First-principles data

rev-vdW-DF2 gives the Sb_4 cluster on a 1T-SnS2 monolayer (best structure from the search, no reaction with the substrate) (remark: the same calculation in r2SCAN+rVV10 missed its lab check; a cluster changed between flat and heaped in this method; the flat form isn't level) an energy gain per atom on clustering of isolated adatoms (positive if clustering is favourable) of 1.05 eV, a detachment energy of one atom to an isolated adatom of 1.56 eV, a mean adsorption energy per atom relative to free atoms (positive = exothermic) of 2.56 eV and an E_2 + E_2 − EN (adsorbed clusters, N the total number of atoms) of 2.38 eV. r2SCAN meta-GGA gives a free-standing (0001) slab, 5.1 nm thick, of titanium (space group P63/mmc, #194) (22-layer slab at 300 K, current in the [11-20] direction, from site projections within atomic spheres) (remark: magnetic here, unlike the bulk, perhaps spuriously; functionals differ widely on its moments) a G_layer/G_total (ballistic, layer 7 from the top) of 4.7 %, a G_layer/G_total (ballistic, layer 8 from the top) of 4.7 %, a G_layer/G_total (ballistic, layer 9 from the top) of 4.7 %, a G_layer/G_total (ballistic, layer 10 from the top) of 4.7 % and a G_layer/G_total (ballistic, layer 11 from the top) of 4.6 %. r2SCAN with HSE06 band edges + a polaron self-interaction correction predicts that a lithium-on-aluminum substitution in ordered Ga0.125Al0.875N (space group Cm, #8) (ordered compound, not a random alloy, Wyckoff site 2a, 4 × N at d_avg = 1.90 Å) (remark: a lower state may be missing) has a zero-phonon line for electron capture in charge state -1 of 3.12 eV, a Franck–Condon relaxation energy on electron trapping by the -1 charge state of 0.76 eV, a mean phonon energy ħω for electron capture at q = -1 of 76 meV, a lower limit on the Huang–Rhys factor for electron capture by a center of charge -1 of 10.0, a classical activation energy for non-radiative electron capture by a centre of charge -1 of 1.82 eV and an emission FWHM at 300 K for electron capture in charge state -1 of 0.60 eV. HSE06-D3(BJ)//r2SCAN+rVV10 predicts that the reaction Sn* + 4 F* + 4 NH3(g) → Sn vacancy + Sn(NH2)4(g) + 4 HF(g) at a top Sn atom (originally bonded to 6 F) on SnF4 (001) (lateral cell area of 1.65 nm²) (remark: r2SCAN+rVV10 missed its lab check on which materials etch) has an energy of the overall reaction per atom removed of 5.95 eV.